{"formula": "reaction SiN(C(CH3)(NCH3))(CH3)* → Me-amd* + Si* on Co/Si-terminated CoSi(100)", "case": "Me-amd: N,N'-dimethylacetamidinate", "xc": "RPBE//rev-vdW-DF2", "remark": "not checked against measurements", "reaction energy (each species adsorbed separately) [eV]": -0.81}
{"formula": "Si0.5Ge0.5(100)-(2×1), with one Cl on each dimer atom", "case": "etch step (*Ge)2(*SiCl)GeCl + H(g) → (*Ge)(*SiCl)GeHCl + *Ge• (H• breaking the Ge-Ge back bond), at a site with one Ge that starts bonded to Cl at 2.16, Ge at 2.44, Ge at 2.45 and Si at 2.47 Å, whose 2.45 Å bond breaks, 1.22 nm² cell", "xc": "HSE06-D3(BJ)//r²SCAN+rVV10", "remark": "not checked against measurements; one random arrangement of the alloy", "reaction energy (from the separated reactants to the product) [eV]": -0.88, "reaction energy (from the separated reactants to the product, at the best site found) [eV]": -0.92}
{"formula": "biaxially strained (−1.5%) clean Si(001)-(2×1)", "case": "reaction SiH2Cl2(g) → SiH2Cl* + Cl* (dissociative adsorption; the two halves go to the two atoms of one dimer) at whichever two nearby dimer atoms give the lowest path (bare Si and bare Si), 2.29 nm² supercell", "xc": "r²SCAN+rVV10", "zero-point correction to the activation barrier (from the adsorbed state) [eV]": -0.01, "zero-point correction to the transition-state energy (relative to the separated reactants) [eV]": 0.00, "zero-point correction to the adsorption energy before reaction [eV]": 0.02, "zero-point correction to the reaction energy (from the separated reactants to the product) [eV]": 0.02}
{"formula": "fcc Rh Σ7 (321)[-111] symmetrical tilt boundary containing O", "case": "1 solute atom per 0.81 nm²", "xc": "PBEsol", "remark": "only its sign in r2SCAN was checked against measurements", "Rice-Wang change in the work of separation per solute atom (negative if embrittling) (solute left where the cleavage finds it) [eV]": -2.37}
{"formula": "Ge-Si bond-breaking step in wet etching of SiGe (modeled by the Ge(SiH3)(OH)2-SiH3 cluster) by liquid water", "case": "model with 3 extra explicit waters, reacting associatively in pure water", "xc": "LC-ωPBE-D3(BJ)/SMD//B3LYP-D4", "remark": "this method missed its lab check; ωB97M-V's barriers for Ge and SiGe are far above those from measured etch rates", "Gibbs energy barrier at 25 °C (largest rise from the reactants or any minimum reached first) [kJ/mol]": 170.8, "log10 of the Eyring rate per bond in s⁻¹ (25 °C, in pure water)": -17.1}
{"formula": "Al0.75Sc0.25N (wurtzite), B content 8.33% of cation sites", "case": "single-domain (0001) epitaxial film, 0% biaxial strain, alloy modeled by one Al32Sc12B4N48 SQS", "xc": "LDA", "remark": "not checked against measurements", "elastic constant C11 [GPa]": 297, "elastic constant C12 [GPa]": 144, "elastic constant C13 [GPa]": 126, "elastic constant C33 [GPa]": 224, "elastic constant C44 [GPa]": 98}
{"formula": "gas-phase reaction Cu(hfac)(vtms) + NH3 → Cu(NH2)(vtms) + Hhfac", "case": "hfac: hexafluoroacetylacetonato, vtms: vinyltrimethylsilane", "xc": "ωB97M(2)//PBE0-D3(BJ)", "remark": "not checked against measurements", "reaction enthalpy at 298 K [kJ/mol]": 147.7}
{"formula": "amorphous InGaZnO4", "case": "O atom (bonded to 2 Ga and 1 Zn; 3.78 Å from the defect) at interstitial H (charge -1; as a hydroxyl; nearest metals Zn at 2.3 Å, In at 2.4 Å, Zn at 2.4 Å, Zn at 2.5 Å and Zn at 2.8 Å)", "xc": "LAK on r²SCAN geometries", "remark": "such values missed their lab check; a learned potential made the glass; it may ionize in a larger cell; metals trap two of the electrons, and in HSE06 such forms are almost never as stable as charge +1; includes a lasting rearrangement of the glass", "quadrupole coupling C_Q of ¹⁷O [MHz]": 3.87}
{"formula": "4H-SiC", "case": "missing Si atom paired with Mg at the Si position (v_Si–Mg_Si), 4H polytype, charge +1, spin 3/2, on the quasi-cubic site of Si and the quasi-cubic site of Si, about C1 symmetry, nucleus: Mg with 4 C at 2.10 to 2.49 Å, part of the defect, 3.6 Å from the atom with the most spin", "xc": "PBEsol on HSE06 geometries", "remark": "a state with opposed spins is lower; the ground state is unsure", "quadrupole coupling eQVzz/h of ²⁵Mg [MHz]": -13.2, "net spin on the atom (in its Voronoi cell) [electrons]": 0.046}
{"formula": "α-cristobalite SiO2(101) with 4.9 single silanols per nm²", "case": "band of the bend of OH bonded to Si (the 2nd highest in wavenumber of 3 such; one mode per cell) at the reacting site after the step O-H* + Si(nPr)(OMe)3 → O-Si(nPr)(OMe)2* + MeOH, 1.6 nm² cell", "xc": "PBEsol", "remark": "not checked against measurements; the product may have lower forms; rough, from few k-points", "infrared intensity (per cell, summed over both in-plane directions) [km/mol]": 73}
{"formula": "amorphous HfO2 and amorphous SiO2 between TiN(001) electrodes with 1.7 more O per nm²", "case": "added O atom (bonded to 6 Ti at 2.14 to 2.23 Å; 4.2 Å into the electrode from the electrode's outer plane against the amorphous HfO2) at O on N's site (4.2 Å into the electrode from the electrode's outer plane against the amorphous HfO2) in a stack", "xc": "LAK ΔSCF on r²SCAN geometries", "remark": "atoms' shifts narrowly missed their lab check; one small model of the interface; the shift's zero is unsure by a few tenths of an eV; includes this model's interface dipole", "core-level O 1s binding-energy shift (relative to the mean line 3 to 5.5 Å from the metal in the amorphous HfO2 without the defect) [eV]": 0.13}
{"formula": "Si substituting for Co at the Σ9 (221)[1-10] symmetric tilt grain boundary in fluorite CoSi2", "case": "antisite coverage of 1 atom per 1.27 nm²", "xc": "r2SCAN", "remark": "not checked against measurements", "Rice-Wang change in the work of separation per antisite atom (negative if embrittling) (antisite atom at its most stable site on either fracture surface) [eV]": -1.21, "change in the work of separation per area (antisite atom at its most stable site on either fracture surface) [J/m²]": -0.15, "free-surface segregation energy from a substitutional site in bulk CoSi2 (negative if bound) (antisite atom at its most stable site on either fracture surface) [eV]": -1.43}
{"formula": "wet chemical oxidation of the Si-Si bond in silicon (cluster model Si(SiH3)2(OH)-SiH3) by aqueous HO2⁻", "case": "2 additional explicit water molecules, 1 M etchant, stepwise oxidation", "xc": "PBE0-D3(BJ)/SMD//B3LYP-D4", "remark": "this method missed its lab check", "Gibbs energy of the reactant complex relative to the separated reactants (25 °C) [kJ/mol]": -9.3, "Gibbs energy of the first transition state relative to the separated reactants (Si-O forms, 25 °C) [kJ/mol]": 24.1, "Gibbs energy of the intermediate relative to the separated reactants (adduct, 25 °C) [kJ/mol]": 11.0, "Gibbs energy of the second transition state relative to the separated reactants (Si-O forms, Si-Si breaks, O-O breaks and H transfer, 25 °C) [kJ/mol]": 12.0, "Gibbs energy of the product complex relative to the separated reactants (25 °C) [kJ/mol]": -508.2}
{"formula": "bixbyite In2O3", "sg": "Ia-3", "case": "C on O's site next to interstitial H, charge +1, C1 symmetry, local vibrational mode: the 2nd highest of 6, a bend or wag of H across its bond to C", "xc": "RPBE at r²SCAN's lattice", "harmonic wavenumber [cm-1]": 1237}
{"formula": "silicon-rich hydrogenated amorphous silicon nitride (SiN:H) with 13% H (modelled as Si52N56H16)", "case": "reaction Si-H + HF → Si-F + H2 of one molecule with one Si-H bond, at one 1.48 Å bond picked as typical, with the attacked Si bonded to 1 H, 2 N and 1 Si, and the leaving H to 1 Si, with the molecule beside it, before it reacts", "xc": "r²SCAN+rVV10", "remark": "the glass is a bond-switching model", "Bader charge of the attacked Si [e]": 1.85, "Bader charge of the leaving H [e]": -0.65, "Bader charge of the molecule's F [e]": -0.81, "Bader charge of the transferred H [e]": 0.72}
{"formula": "bare Cu(111)", "case": "I atom (bonded to 3 Cu of the surface) of reacted SiH2I2 (split into H2ISi (on Cu) and I (on Cu)), coverage 1.14 per nm²", "xc": "r²SCAN+rVV10", "remark": "other products may be lower", "shortest bond length I-Cu (to the surface) [Å]": 2.63, "longest bond length I-Cu (to the surface) [Å]": 2.71, "height above the adsorbate-free surface's top heavy atom [Å]": 2.3}
{"formula": "amorphous Ga-Zn oxide (Ga:Zn = 1:2)", "case": "H atom (neighbours Zn at 1.61 Å (which has 3 O), Zn at 1.75 Å (4 O); nearest O at 2.53 and 2.53 Å) at an O vacancy holding one H (charge 0; as H on metal; the missing O was bonded to 1 Ga and 2 Zn; nearest metals Zn at 1.4 Å, Zn at 2.0 Å, Ga at 2.6 Å, Ga at 3.2 Å and Zn at 3.5 Å)", "xc": "LAK on r²SCAN geometries", "remark": "not checked against measurements; a learned potential made the glass; this form is never the stable one in HSE06", "isotropic ¹H hyperfine coupling [MHz]": 9.6, "principal ¹H hyperfine value (smallest in size) [MHz]": 8.3, "principal ¹H hyperfine value (middle in size) [MHz]": 8.8, "principal ¹H hyperfine value (largest in size) [MHz]": 11.6}
{"formula": "amorphous oxide with a metal composition of In:Ga:Zn = 4:2:3", "case": "Zn atom (bonded to 3 O and 1 H; to 4 O without the defect; 1.96 Å from the defect) at an O vacancy holding one H (charge +1; as H on metal; the missing O was bonded to 1 In, 1 Ga and 2 Zn; nearest metals Ga at 1.7 Å, Zn at 2.1 Å, In at 2.5 Å, Zn at 2.8 Å and Zn at 3.5 Å)", "xc": "r2SCAN", "remark": "not checked against measurements; a learned potential made the glass; without the cell's charged background, about 0.2 eV higher per unit of positive charge; with the core hole its sign may differ", "initial-state Zn 1s binding-energy shift (relative to its element's mean in the defect-free film) [eV]": 1.12, "initial-state Zn 1s binding-energy shift (relative to the same atom without the defect) [eV]": 0.59}
{"formula": "isolated C⁰–Zn⁰ atom pair", "case": "for the lowest-energy unrestricted determinant found", "xc": "scalar-relativistic r²SCAN", "net number of unpaired spins (1.5 Å apart)": 2, "net number of unpaired spins (1.6 Å apart)": 2}
{"formula": "beta-Si3N4", "sg": "P63/m, no. 176", "case": "Ag at the Si position (Ag_Si), μ_tot(q = -2) = 1 μB, μ_tot(q = -3) = 0 μB", "xc": "HSE06", "remark": "such values missed their lab check", "relaxation energy (charge -2, from the geometry of charge -3) [eV]": 0.68, "Huang Rhys factor (charge -2, from the geometry of charge -3)": 15, "effective phonon energy (charge -2, along the -2/-3 configuration coordinate) [meV]": 35, "relaxation energy (charge -3, from the geometry of charge -2) [eV]": 0.64, "Huang Rhys factor (charge -3, from the geometry of charge -2)": 16, "effective phonon energy (charge -3, along the -2/-3 configuration coordinate) [meV]": 31}
{"formula": "the reaction SiH(CH3)3* → SiH(CH3)2* + CH3* on Ru(0001)", "xc": "r²SCAN+rVV10//rev-vdW-DF2", "remark": "not checked against measurements", "reaction energy (each species adsorbed separately) [eV]": -2.16}
{"formula": "S⁻ formation from gaseous MoS2 by electron-induced ion-pair dissociation, leaving MoS⁺", "xc": "B2GP-PLYP-D3(BJ)//ωB97X-D3(BJ)", "remark": "not checked against measurements; spin-contaminated", "thermochemical threshold energy at 0 K [eV]": 10.32}
{"formula": "amorphous Al2O3 with 7.2 OH per 100 Å² of surface", "case": "reaction [C2H2N3]* + Mo(CO)6 → [C2H2N3]Mo(CO)5* + CO at a full inhibitor layer of 1,2,4-triazole (bound by triazole + OH* → C2H2N3* + H2O; 2.7 per nm²), less one molecule per cell,, surface cell area 1.11 nm²", "xc": "HSE06-D3(BJ)//r²SCAN+rVV10", "remark": "not checked against measurements; an unconfirmed saddle; one patch of a glass that a learned potential made; the slab has a lower form", "transition-state energy (relative to the separated reactants) [eV]": 0.81, "activation barrier (from the adsorbed state) [eV]": 1.48}
{"formula": "180-degree domain wall lying in (010) in ferroelectric Pca21 ZrO2", "case": "tetragonal distortion pattern preserved, polar layers offset by half a unit cell, strain perpendicular to the polar axis of 0% along a and +3% along b", "xc": "HSE06 on r²SCAN+rVV10 geometries", "remark": "not checked against measurements", "calculated band gap (of a single domain, on the supercell's k-mesh) [eV]": 5.44, "calculated band gap (with the walls, on the supercell's k-mesh) [eV]": 5.42, "valence band edge relative to a single domain's [eV]": 0.03, "conduction band edge relative to a single domain's [eV]": 0.01}
{"formula": "gas-phase dissociative ionization e⁻ + GaH2(NMe2) → GaH(NMe2) + H⁺ + 2 e⁻", "xc": "B2GP-PLYP-D3(BJ)//ωB97X-D3(BJ)", "remark": "not checked against measurements", "thermochemical threshold energy at 0 K [eV]": 16.99}
{"formula": "the reactant complex of the gas-phase protolysis ZnCl2 + HN(CH3)2 → Zn(N(CH3)2)Cl + HCl", "case": "singlet", "xc": "ωB97M-V//ωB97X-D3(BJ)", "remark": "not checked against measurements", "enthalpy at 298 K relative to the separated reactants [kJ/mol]": -107.4}
{"formula": "atomic H adsorbed on fluorinated hexagonal La2O3(0001), with 15.0 F per nm²", "case": "coverage 0.83 per nm²", "xc": "r²SCAN+rVV10", "remark": "one of several forms of this termination; the surface is metastable, as it has a lower form", "net Bader charge on the adsorbate [e]": 0.57, "vacuum level shift on adsorption [eV]": -0.17, "magnitude of the adsorbate's Hirshfeld spin moment [μB]": 0.00}
{"formula": "the gas-phase dissociative ionization e⁻ + Ru(C4H6) → Ru⁺ + 1,3-C4H6 + 2 e⁻", "case": "ligand: butadiene", "xc": "PBE0-D3(BJ)//ωB97X-D3(BJ)", "remark": "not checked against measurements; an atom's spin-orbit lowering may be too small", "thermochemical threshold energy at 0 K [eV]": 9.57}
{"formula": "(3 NH2 + 1 NH3) per 4 top Al atoms on AlN(0001)", "case": "reaction N-H* + MoOF4 → N-MoF4(OH)*, 1.00 nm² supercell, gas pressure 10 Pa", "xc": "transition-state theory on optB88-vdW//r²SCAN+rVV10", "remark": "r2SCAN+rVV10 missed its lab check on sticking probabilities; a lower path may exist; includes a surface proton's move; other bonds change too; the polar slab has an unscreened field; the product can fall back, so it assumes a further step that takes 1 s; with estimated vibrations", "log10 of the net rate per site in s⁻¹, ignoring competing reactions (150 °C)": -0.8, "log10 of the net rate per site in s⁻¹, ignoring competing reactions (250 °C)": -3.1, "log10 of the net rate per site in s⁻¹, ignoring competing reactions (350 °C)": -4.7, "log10 of the net rate per site in s⁻¹, ignoring competing reactions (450 °C)": -5.8}
{"formula": "gas-phase EI fragmentation SiF3(SH) + e⁻ → [SiF2(SH)]⁺ + F + 2e⁻", "xc": "r²SCAN-D4//ωB97X-D3(BJ)", "remark": "not checked against measurements", "thermochemical threshold energy at 0 K [eV]": 14.71}
{"formula": "amorphous Ga2O3", "case": "Ga atom (bonded to 4 O; to 5 O without the defect; 3.89 Å from the defect) at interstitial H (charge -1; as H on metal; nearest metals Ga at 1.6 Å, Ga at 2.3 Å, Ga at 2.6 Å, Ga at 2.7 Å and Ga at 3.1 Å)", "xc": "LAK on r²SCAN geometries", "remark": "such values missed their lab check; a learned potential made the glass; usually not the lowest form at this charge; includes a lasting rearrangement of the glass", "quadrupole coupling C_Q of ⁷¹Ga [MHz]": -17.1}
{"formula": "the transition state of the gas-phase protolysis MoOF4 + HN(CH3)2 → MoO(N(CH3)2)F3 + HF", "case": "singlet path", "xc": "ωB97X-D3(BJ)", "Mo-F distance (breaking bond) [Å]": 2.43, "Mo-F Mayer bond order (breaking bond)": 0.31, "H-N distance (breaking bond) [Å]": 1.48, "H-N Mayer bond order (breaking bond)": 0.22, "Mo-N distance (forming bond) [Å]": 2.05, "Mo-N Mayer bond order (forming bond)": 0.82}